Simulation summary

* Ta4BC (I422): GGA-PBEsol cell volume per atom 13.0 Å^3/atom